Calculated properties

Task: estimate the r2SCAN result for HfO₂ in the tetragonal P42/nmc phase with 12.5% scandium and 12.5% tantalum substitution on the cation sublattice (fully relaxed Hf₂₄Sc₄Ta₄O₆₄ supercell, one special quasi-random structure) (remark: not checked against measurements; the tetragonal cell is distorted, and is tetragonal only on average).
Answer: shortest edge of the pseudocubic cell 5.053 Å, middle edge of the pseudocubic cell 5.058 Å and longest edge of the pseudocubic cell 5.218 Å

Task: estimate the PBEsol ΔSCF on HSE06 geometries result for an Al atom (bonded to 3 O at 1.80 to 1.82 Å and 1 As at 2.41 Å; 0.9 Å into the amorphous Al2O3 from the interface) in a stack of Al₂O₃/GaAs(001) stack (As-terminated substrate) (remark: atoms' shifts narrowly missed their lab check; one small model of the interface; the frozen core made Al's shifts 12% off in test molecules).
Answer: core-level Al 2p binding-energy shift (relative to the mean line inside the amorphous Al2O3) -0.88 eV, initial-state part of the Al 2p shift (relative to the mean line inside the amorphous Al2O3) -0.07 eV and final-state (screening) part of the Al 2p shift (relative to the mean line inside the amorphous Al2O3) -0.81 eV

Q: What does HSE06 on r2SCAN geometries give for a Zn atom (bonded to 4 O at 1.91 to 2.03 Å) in amorphous In-Ga-Zn oxide (In:Ga:Zn = 2:2:1) (defect-free, quenched sample 4) (remark: such values missed their lab check; a learned potential made the glass)?
A: The quadrupole coupling C_Q of ⁶⁷Zn is -21.6 MHz.

Task: estimate the ωB97X-D3(BJ) result for gaseous CuCp(PMe3) (name: (cyclopentadienyl)(trimethylphosphine)copper).
Answer: Hirshfeld charge on the Cu atom 0.28 e, Hirshfeld charge on the cyclopentadienyl ligand -0.45 e and Hirshfeld charge on the trimethylphosphine ligand 0.17 e

Task: estimate the CCSD(T)//ωB97X-D3(BJ) result for the loss of SiH from Si₂H₃ to give SiH₂ in the gas phase (parent molecule: disilenyl radical) (remark: not checked against measurements).
Answer: bond dissociation energy at 0 K 2.37 eV

Q: What does transition-state theory on HSE06-D3(BJ)//r2SCAN+rVV10 give for the reaction NH2* + Si(OH)(OtBu)3 → C12H27O4Si* + NH3 (Si(OH)(OtBu)3 = tris(tert-butoxy)(hydroxy)silane) on a-Si₃N₄ with 4.3 NH₂/nm² and 4.3 NH/nm² (A = 1.16 nm², P = 10 Pa) (remark: r2SCAN+rVV10 missed its lab check on sticking probabilities; a lower path may exist; crowded by its periodic images; its edge-sharing tetrahedra may be unusually reactive; one patch of a glass that a learned potential made; the slab has a lower form; with estimated vibrations)?
A: The log10 of the net rate per site in s⁻¹, ignoring competing reactions (150 °C) is -4.3, the log10 of the net rate per site in s⁻¹, ignoring competing reactions (250 °C) is -2.5, the log10 of the net rate per site in s⁻¹, ignoring competing reactions (350 °C) is -2.8 and the log10 of the net rate per site in s⁻¹, ignoring competing reactions (450 °C) is -3.0.

Q: What does PBE0-D3(BJ)//ωB97X-D3(BJ) give for the gas-phase dissociative ionization e⁻ + Al(MeCp)Me2 → Al(MeCp)Me + CH3⁺ + 2 e⁻ (remark: not checked against measurements)?
A: The thermochemical threshold energy at 0 K is 13.15 eV.

Task: estimate the rev-vdW-DF2 result for the sublimation 1/4 Nb4Cl16F4(s) → NbCl4F(g) (molecular crystal, space group P-1, 1 formula unit per primitive cell) (remark: this method missed its lab check on differences between like compounds).
Answer: change in zero-point energy on sublimation -2.2 kJ/mol

Task: estimate the r2SCAN+rVV10 result for a 180° ferroelectric domain wall lying in the (21-30) plane of wurtzite AlN (IDB* structure, kink-kink separation 2.5 cells, kink-mediated wall motion using the existing kinks, ε_biax = -4% (⊥ polar axis)).
Answer: mean bond length of Al (inside a domain) 1.851 Å, mean bond length of Al (at the wall) 1.840 Å and mean bond length of Al (at the moving wall's transition state) 1.836 Å

Task: estimate the harmonic transition-state theory on RPBE//rev-vdW-DF2 result for the BH₂N(CH₃)₂* fragmentation step giving N(CH₃)₂* + BH₂* on an W(110) slab (remark: the barrier may be too low, as DFT didn't follow the whole path).
Answer: log10 of the forward rate constant in s⁻¹ (200 °C) 3.3, log10 of the forward rate constant in s⁻¹ (300 °C) 5.2, log10 of the forward rate constant in s⁻¹ (400 °C) 6.6, log10 of the backward rate constant in s⁻¹ (300 °C, per site at unit coverages) 6.4 and log10 of the reaction probability per collision from the gas (300 °C) -0.1

Task: estimate the PBE0-D3(BJ) result for the gas-phase reaction AlHI2 → AlI + HI (remark: the same calculation in ωB97M-V missed its lab check on main-group barriers).
Answer: activation enthalpy at 298 K (one step) 225.5 kJ/mol and activation entropy at 298 K and 1 bar (one step) 11 J/(mol K)

Task: estimate the detailed balance with unit sticking on rev-vdW-DF2 result for CoCp(CO)2 adsorbed on Al/Co-terminated CoAl(110) (remark: this method missed its lab check on binding energies; the program warned about an electronic state).
Answer: log10 of the desorption rate constant in s⁻¹ (200 °C) -11.8, log10 of the desorption rate constant in s⁻¹ (300 °C) -6.5 and log10 of the desorption rate constant in s⁻¹ (400 °C) -2.9

Q: What does r2SCAN+rVV10 give for W(NtBu)2(NMe2)2 adsorbed on bare Si(100), with buckled dimers (p(2×2)) (molecular adsorption, coverage 0.42 nm⁻²) (remark: the gap nearly closes, so it's sensitive to the cell and method; some Bader basins are ill defined)?
A: The net Bader charge on the adsorbate is -1.31 e.

Task: estimate the r2SCAN with half a core hole result for a random O atom in amorphous In-Ga-Zn-O (In:Ga:Zn = 5:1:3) (defect-free) (remark: such values missed their lab check; a learned potential made the glass).
Answer: onset of the O K-edge absorption (where the cross-section reaches 0.25 Mb, with 1 eV broadening, calibrated to ZnO's measured peak, mean over the 3 sites where it's bonded to 2 In and 1 Zn) 531.03 eV, onset of the O K-edge absorption (where the cross-section reaches 0.25 Mb, with 1 eV broadening, calibrated to ZnO's measured peak, mean over the 7 sites where it's bonded to 2 In and 2 Zn) 531.69 eV, onset of the O K-edge absorption (where the cross-section reaches 0.25 Mb, with 1 eV broadening, calibrated to ZnO's measured peak, mean over the 4 sites where it's bonded to 3 In) 531.10 eV, onset of the O K-edge absorption (where the cross-section reaches 0.25 Mb, with 1 eV broadening, calibrated to ZnO's measured peak, mean over the 5 sites where it's bonded to 3 In and 1 Zn) 531.50 eV, centroid of the O K-edge absorption (over 528 to 548 eV, with 1 eV broadening, calibrated to ZnO's measured peak, mean over 32 sites) 538.59 eV and centroid of the O K-edge absorption (over 528 to 548 eV, with 1 eV broadening, calibrated to ZnO's measured peak, lowest of 32 sites) 537.92 eV

Task: estimate the B2GP-PLYP-D3(BJ)//ωB97X-D3(BJ) result for the gas-phase dissociative ionization e⁻ + Si(OH)2(OEt) → Si(OH)(OEt) + OH⁺ + 2 e⁻ (remark: not checked against measurements).
Answer: thermochemical threshold energy at 0 K 16.32 eV

Q: What does LAK on r2SCAN geometries give for an O atom (bonded to 1 In and 2 Zn at 1.91 to 2.14 Å) in amorphous In-Ga-Zn-O (In:Ga:Zn = 1:1:2) (defect-free quenched configuration #4) (remark: such values missed their lab check; a learned potential made the glass)?
A: The quadrupole coupling C_Q of ¹⁷O is 2.53 MHz.

Q: What does transition-state theory on r2SCAN+rVV10 give for a Co adatom on Au(111) (remark: this method missed its lab check on barriers; only a scale, as the barrier is under 3 kT)?
A: The rate per path of hopping in the easiest direction (250 °C) is 3.1e+11 s⁻¹ and the rate per path of hopping in the easiest direction (400 °C) is 5.1e+11 s⁻¹.

Task: estimate the r2SCAN result for an O atom (bonded to 1 In and 3 Zn; 3.68 Å from the defect) at an O vacancy holding one H (charge -1; as H on metal; the missing O was bonded to 2 Ga and 1 Zn; nearest metals Ga at 1.8 Å, Zn at 1.9 Å, Ga at 2.7 Å, Ga at 3.1 Å and Ga at 3.4 Å) in amorphous In-Ga-Zn oxide (In:Ga:Zn = 1:1:4) (remark: not checked against measurements; a learned potential made the glass; it may ionize in a larger cell; metals trap two of the electrons, and in HSE06 such forms are almost never as stable as charge +1; without the cell's charged background, about 0.2 eV higher per unit of positive charge; with the core hole its sign may differ).
Answer: initial-state O 1s binding-energy shift (relative to its element's mean in the defect-free film) -0.92 eV and initial-state O 1s binding-energy shift (relative to the same atom without the defect) -0.07 eV

Task: estimate the B2GP-PLYP-D3(BJ)//ωB97X-D3(BJ) result for the gas-phase dissociative electron attachment e⁻ + GeF4(NCMe) → GeF3(NCMe)⁻ (as loosely held pieces) + F (NCMe: acetonitrile) (remark: not checked against measurements).
Answer: thermochemical threshold energy at 0 K 1.22 eV

Task: estimate the rev-vdW-DF2 result for an atomic Ru adlayer on ruthenium (10-15) (1.35 nm² of surface per periodic cell) (remark: not checked against measurements; lies above a mixture of thinner and denser layers in rev-vdW-DF2).
Answer: mean formation energy per adsorbate (3.0 per nm², against Ru(s)) 0.07 eV, mean formation energy per adsorbate (11.8 per nm², against Ru(s)) 0.06 eV and mean formation energy per adsorbate (14.8 per nm², against Ru(s)) 0.07 eV

Q: What does PBE0-D3(BJ) give for gaseous W(CO)5(OH2)?
A: The dipole moment is 6.09 D, the HOMO energy is -6.35 eV, the calculated HOMO-LUMO gap is 3.90 eV, the zero-point energy is 175.5 kJ/mol, the standard entropy at 298 K is 510 J/(mol K) and the harmonic wavenumber of the strongest infrared band is 2051 cm-1.

Task: estimate the r2SCAN+rVV10 result for the band of the antisymmetric C-H stretch of CH3 bonded to N (the 3rd highest in wavenumber of 3 such; one mode per cell) at the reacting site after the step O-H* + Hf(NEtMe)4 → O-Hf(NEtMe)3* + HNEtMe on α-cristobalite SiO2(101) with 4.9 single silanols per nm² (1.6 nm² cell) (remark: not checked against measurements; the product may have lower forms).
Answer: infrared intensity (per cell, field normal to the surface) 20 km/mol

Task: estimate the B2GP-PLYP-D3(BJ)//ωB97X-D3(BJ) result for the gas-phase dissociative electron attachment e⁻ + MoHF2 → MoF2⁻ + H (remark: not checked against measurements; a ground state's spin is unsure).
Answer: thermochemical threshold energy at 0 K 1.25 eV

Q: What does PBEsol on r2SCAN+rVV10 geometries give for a substrate-free ZrO₂ film with a thickness of 12 cation layers, cut parallel to the (011) plane of the polar Pca21 crystal (P ∥ c, 1×2 cell, 1 O²⁻ moved (P− face → P+ face) per 76 Å²) (remark: not checked against measurements; rough, as the bare film leaves this phase)?
A: The energy change from the bare film (per pair of charges put on the faces, negative if favorable) is 1.880 eV.